Simulation summary

formula, symmetry, case, theory, remark, result, expt.
Ti8NbSi2, Pbam, -, LDA, -, formation energy -0.36 eV/atom, -
trigonal MgBeMn2Al4Mo3O16, P3m1, -, HSE06, -, formation energy -2.54 eV/atom, -
orthorhombic ThOsSb3, Pbcm, -, r²SCAN, with spin-orbit coupling, energy relative to the most stable decomposition products 87 meV per atom, -
triclinic Cs3NiO3, P-1, -, r2SCAN+U, -, formation energy -1.27 eV/atom, -
trigonal ZnTc2O8, P-3, -, HSE06, -, calculated VBM–CBM gap 4.38 eV, -
rhombohedral ordered SnSe0.5S0.5, R3m, -, HSE06, -, magnetic moment 0.00 μB/atom, -
orthorhombic AlCl3, Fddd, -, r²SCAN, -, bulk modulus K 27 GPa, -
triclinic Ga3P3N8, P-1, -, r²SCAN, -, formation energy -0.56 eV/atom, -
tetragonal CdGeAs2, I-42d, "temperature: 300, grain: 50", "Boltzmann equation in PET-MAD, on a structure that the potential relaxed and DFT didn't", -, "Tr(κ_L)/3 at room temperature (BTE, ML interatomic potential) 8.20 W/m-K; lattice thermal conductivity (LTC) along the highest-LTC direction, MLFF-based BTE, 300 K 8.34 W/m-K; min. principal κ_L (300 K, BTE, MLIP) 8.14 W/m-K; max-to-min anisotropy ratio of the phonon thermal conductivity at room temperature from BTE calculations with a machine-learned force field 1.02; average lattice thermal conductivity without isotope scattering at room temperature from the Boltzmann transport equation with a machine-learned interatomic potential 8.31 W/m-K; average phonon broadening relative to mode frequency at room temperature from the BTE with a machine-learning force field 1.22 %", "thermal conductivity = 4.8 W/(m K) (chalcopyrite, 300 K)"
monoclinic TiSe7, P21/m, -, r2SCAN+D4, -, shear modulus of elasticity 18 GPa; E 44 GPa, -
In7SnO12, R-3, -, r²SCAN, -, bulk modulus K 169 GPa, -
monoclinic Ir3PtGe4, Pm, -, r²SCAN, -, mass per unit volume 13.98 g/cc; energy relative to the most stable decomposition products -8 meV per atom; atomization energy per atom 5.71 eV/atom; density of states at the Fermi energy 0.32 per eV per atom, -